First-principles data

According to rev-vdW-DF2, the conversion of adsorbed CCCHO and adsorbed oxygen into adsorbed CCCO and adsorbed OH on Ru(10-15) (remark: this method missed its lab check) has an activation barrier from the separately adsorbed reactants of 1.67 eV.
According to RPBE//rev-vdW-DF2, the SiCl* + H* -> HCl* + Si* step on the Mo(321) slab (remark: the barrier may be far too high, as the path may not begin at the reactant's lowest pose; probably too high; only an estimate, as no saddle converged; the top lies below the separated reactants or products) has an activation barrier from the separately adsorbed reactants of 1.45 eV.
According to r2SCAN+rVV10//rev-vdW-DF2, the reaction Ti(CH3)CpCl2* + H* → TiCpCl2* + CH4* on Al-terminated Al3Ti(110) (remark: the same calculation in rev-vdW-DF2 missed its lab check; the barrier may be far too high, as the path may not begin at the reactant's lowest pose) has an activation barrier from the separately adsorbed reactants of 1.03 eV.
At the r2SCAN+rVV10//rev-vdW-DF2 level, the conversion of adsorbed NH3 and adsorbed chlorine into adsorbed NH2 and adsorbed HCl on Ir(111) (remark: the same calculation in rev-vdW-DF2 missed its lab check) shows an activation barrier from the separately adsorbed reactants of 2.02 eV.
At the optB88-vdW//rev-vdW-DF2 level, c-[C(CHCH3)CHCHCHCH]* + O* → c-[C(CHCH2)CHCHCHCH]* + OH* on Rh(211) (remark: the same calculation in rev-vdW-DF2 missed its lab check) shows an activation barrier from the separately adsorbed reactants of 1.24 eV.
At the optB88-vdW//rev-vdW-DF2 level, the reaction MoF2* + H* → MoF* + HF* on Mo/N-terminated β-Mo2N(001) (remark: the same calculation in rev-vdW-DF2 missed its lab check) shows an activation barrier from the separately adsorbed reactants of 1.95 eV.
According to r2SCAN+rVV10//rev-vdW-DF2, c-[C(O)CCHCHCHCHCHCH]* + O* → c-[C(O)CCCHCHCHCHCH]* + OH* on Cu(111) (remark: the same calculation in rev-vdW-DF2 missed its lab check) has an activation barrier from the separately adsorbed reactants of 1.41 eV.
At the optB88-vdW//rev-vdW-DF2 level, the reaction CH3C(CH2)CH2* + O* → CH3C(CH)CH2* + OH* on W(110) (remark: the same calculation in rev-vdW-DF2 missed its lab check) shows an activation barrier from the separately adsorbed reactants of 1.45 eV.
At the rev-vdW-DF2 level, the conversion of adsorbed C2H5 and adsorbed oxygen into adsorbed CH3CH and adsorbed OH on Co(0001) (remark: this method missed its lab check) shows an activation barrier from the separately adsorbed reactants of 1.15 eV.
According to optB88-vdW//rev-vdW-DF2, the reaction NH3* + Cl* → NH2* + HCl* on Al-terminated γ-TiAl(110) (remark: the same calculation in rev-vdW-DF2 missed its lab check; a lower minimum lies just before the saddle) has an activation barrier from the separately adsorbed reactants of 1.43 eV.
At the RPBE//rev-vdW-DF2 level, the reaction N2H4* + Br* → NH2NH* + HBr* on the N/Ti-terminated TiN(100) surface (remark: freeing the products takes more than this barrier; a lower minimum lies just before the saddle; only an estimate, as no saddle converged; a reactant or product has no intact minimum) shows an activation barrier from the separately adsorbed reactants of 1.51 eV.
At the rev-vdW-DF2 level, the reaction MoF6* + Si* → MoF5* + SiF* on Si-terminated tetragonal MoSi2(112) precovered with 16.9 Si per nm² (slab cell with a surface area of 1.24 nm²) (remark: this method missed its lab check on clean surfaces' barriers; the layer rearranges into a lower form than its reference; the surface itself rearranges; the layer has a lower arrangement that the search missed; the path may rise further; only an estimate, as no saddle converged) shows an activation barrier from the separately adsorbed reactants of 1.35 eV.
According to optB88-vdW//rev-vdW-DF2, the reaction Al(N(CH3)2)3* + TaI5* → Al(N(CH3)2)3I* + TaI4* on Al-terminated Al3Ta(110) (remark: the same calculation in rev-vdW-DF2 missed its lab check) has an activation barrier from the separately adsorbed reactants of 0.94 eV.